Computed values

With PBE+D3(BJ), we obtain for a neutral P vacancy in zinc-blende GaP (space group F-43m) (32-atom cell) (remark: doubtful) a net magnetic moment of the simulation cell (spin only) of 0.330 μ_B and a maximum local spin moment of 0.025 μ_B. Calculations on C1 Si8 Sn3 (space group No. 21) with PET-OMat-S (machine-learned potential) yield a shear modulus (VRH average) of 42.42 GPa, a VRH-averaged elastic modulus E of 107.6 GPa, a highest zone-center phonon frequency of the computed cell of 606.7 1/cm and a ΔE_mix vs. I41/amd SnSi2 and I41/amd CSi2 of 73.30 meV/atom.